Computed values

formula & case & theory & remark & result \\
\hline
H-covered Ge(111) & neutral Pb atom on Ge's site, cell cross-section 1.25 nm² parallel to the surface & HSE06-D3(BJ)//r²SCAN+rVV10 & r2SCAN+rVV10 missed its lab check & layer-8-to-surface segregation energy, negative if favored 0.22 eV; segregation energy E(L2) − E(L8) 0.02 eV; energy of segregation from the 8th to the 3rd atomic layer (negative when favoured) -0.05 eV; layer-8-to-layer-4 segregation energy, negative if favored -0.01 eV \\
clean GaAs(001) with the c(4×4)β reconstruction & neutral Si atom on As's site, cell cross-section 1.28 nm² parallel to the surface & RPBE//r²SCAN+rVV10 & r2SCAN+rVV10 missed its lab check & layer-8-to-surface segregation energy, negative if favored -0.42 eV; segregation energy from the eighth atomic layer to the second atomic layer (a fourfold site next to two anions) (negative if favourable) -0.39 eV; segregation energy from the eighth atomic layer to the second atomic layer (a threefold site next to one anion) (negative if favourable) 0.03 eV; layer-8-to-layer-4 segregation energy, negative if favored 0.17 eV; energy change on moving the substituent from the eighth atomic layer to the sixth (negative if favourable) 0.08 eV \\